Calculated properties

1. Na6CS (Pmmm), under an applied pressure of 1.5 GPa: DFT (PBEsol) density of states within about 0.2 eV of the Fermi level 0.298 states/eV per atom
2. HgZn (P-6m2): DFT (PBE) density of states within about 0.2 eV of the Fermi level 0.319 states/eV per atom
3. InZn (P-6m2): DFT (PBE) density of states within about 0.2 eV of the Fermi level 0.399 states/eV per atom, mean Fermi velocity 12.69 10⁵ m/s
4. RuTiSr2O6 (I4/m), uniaxial strain ε = +3% along [001]: DFT (PBEsol) density of states within about 0.2 eV of the Fermi level 0.276 states/eV per atom, spin polarisation near the Fermi level -60.59 %, largest spin moment on one atom 1.339 μB, energy relative to the unstrained cell 7.513 meV/atom, uniaxial stress, positive in tension 6.928 GPa
5. ZnTa2Si (Pmmm), using the Ta2ZnGe cell parameters: RPBE density of states within about 0.2 eV of the Fermi level 0.461 states/eV per atom
6. GeZnO2 (P4/nmm): DFT-LDA density of states within about 0.2 eV of the Fermi level 0.149 states/eV per atom
7. FeCoPt (P3m1): DFT (PBEsol) (remark: doubtful) density of states within about 0.2 eV of the Fermi level 1.186 states/eV per atom, spin polarisation near the Fermi level -65.28 %
8. TiZrGe2Si2 (C2), (001) plane strained biaxially by +1%: LDA (VWN) density of states within about 0.2 eV of the Fermi level 0.365 states/eV per atom
9. NiCo2Fe (I4/mmm): BLYP density of states within about 0.2 eV of the Fermi level 0.977 states/eV per atom, mean Fermi velocity 3.110 10⁵ m/s, spin polarisation near the Fermi level -68.96 %, largest spin moment on one atom 2.568 μB
10. CuGaO2 (P3m1), at 4 GPa: r²SCAN+D4 (remark: doubtful: the average over energy may be far from the value at the Fermi level itself, and can even change the other way) density of states within about 0.2 eV of the Fermi level 0.340 states/eV per atom
11. WNb3HfC5 (R3m), (0001) plane strained biaxially by +1%: DFT (PBE) density of states within about 0.2 eV of the Fermi level 0.307 states/eV per atom
12. C3Si5 (P3m1): DFT (PBE) density of states within about 0.2 eV of the Fermi level 0.224 states/eV per atom
13. NbFePb2O6 (P4/mmm), (100) plane strained biaxially by +1.5%: DFT (PBEsol) density of states within about 0.2 eV of the Fermi level 0.310 states/eV per atom, spin polarisation near the Fermi level -45.39 %, largest spin moment on one atom 3.167 μB, energy relative to the unstrained cell 3.663 meV/atom, mean in-plane stress, positive in tension 3.417 GPa [experiment: unstrained PbFe0.5Nb0.5O3 (alloy, rhombohedral perovskite, R3): ordered moment = 2.55 μB (polycrystal, for Fe, 4.2 K, neutron diffraction)]
14. AlMoGeN (P-6m2), at 1.5 GPa: rev-vdW-DF2 density of states within about 0.2 eV of the Fermi level 0.504 states/eV per atom
15. Ga3PAsBi (Imm2), using the In3PAsBi cell parameters: TPSS (remark: doubtful) density of states within about 0.2 eV of the Fermi level 0.098 states/eV per atom
16. gold (Au): DFT (PBEsol) density of states within about 0.2 eV of the Fermi level 0.284 states/eV per atom, mean Fermi velocity 13.35 10⁵ m/s, shear modulus (Hill average) 23.89 GPa, Young's modulus (Hill average) 68.58 GPa, elastic constant C11 194.3 GPa, elastic constant C12 167.8 GPa [experiment: shear modulus = 27 GPa (approximate value), Young's modulus = 80 GPa, C11 = 186 GPa (fcc, single crystal, 298 K), C12 = 157 GPa (fcc, single crystal, 298 K)]
17. Cd2SeTe (R-3m): DFT (PBE) density of states within about 0.2 eV of the Fermi level 0.322 states/eV per atom, mean Fermi velocity 4.314 10⁵ m/s
18. Mg3Ag (P63/mmc): DFT (PBEsol) (remark: doubtful) density of states within about 0.2 eV of the Fermi level 0.290 states/eV per atom
19. HfSi2CGe2 (P3m1): DFT (PBE) density of states within about 0.2 eV of the Fermi level 0.401 states/eV per atom
20. SnVS4, freestanding sheet, biaxially strained in plane by -0.75%: DFT-LDA density of states within about 0.2 eV of the Fermi level 0.518 states/eV per atom, largest spin moment on one atom 0.000 μB
21. ordered Zr2Al0.5In0.5 (P-6m2): DFT (PBEsol) density of states within about 0.2 eV of the Fermi level 1.003 states/eV per atom
22. NbV2N3 (P-6), (0001) plane strained biaxially by +0.75%: DFT-LDA density of states within about 0.2 eV of the Fermi level 0.268 states/eV per atom, energy relative to the unstrained cell 2.274 meV/atom, mean in-plane stress, positive in tension 5.322 GPa
23. Zn2CdPb (F-43m): r2SCAN meta-GGA (remark: doubtful) density of states within about 0.2 eV of the Fermi level 0.351 states/eV per atom
24. MoWP3Sb (Cm): BLYP density of states within about 0.2 eV of the Fermi level 0.206 states/eV per atom
25. AlAg (R-3m): DFT-LDA density of states within about 0.2 eV of the Fermi level 0.330 states/eV per atom
26. BiAuO2 (P4mm): r2SCAN meta-GGA (remark: doubtful) density of states within about 0.2 eV of the Fermi level 0.116 states/eV per atom
27. C11b AlCr2 (I4/mmm), uniaxial strain ε = +2% along [110]: DFT (PBE) density of states within about 0.2 eV of the Fermi level 0.880 states/eV per atom, mean Fermi velocity 2.619 10⁵ m/s, energy relative to the unstrained cell 4.318 meV/atom, uniaxial stress, positive in tension 5.676 GPa
28. hexagonal close-packed metallic rhodium: DFT (PBE) density of states within about 0.2 eV of the Fermi level 1.736 states/eV per atom
29. MoAsBr (P-6m2): WC density of states within about 0.2 eV of the Fermi level 0.983 states/eV per atom
30. delta-CuTi (P4/mmm): DFT (PBEsol) density of states within about 0.2 eV of the Fermi level 1.233 states/eV per atom, mean Fermi velocity 3.848 10⁵ m/s
31. ZnCoTe2 (P3m1), (11-20) plane strained biaxially by +0.75%: DFT (PBE) density of states within about 0.2 eV of the Fermi level 0.570 states/eV per atom, mean Fermi velocity 2.960 10⁵ m/s, spin polarisation near the Fermi level -22.16 %, largest spin moment on one atom 1.726 μB, energy relative to the unstrained cell 0.684 meV/atom, mean in-plane stress, positive in tension 0.564 GPa
32. CaCu2Si2 (I4/mmm): DFT-LDA density of states within about 0.2 eV of the Fermi level 0.297 states/eV per atom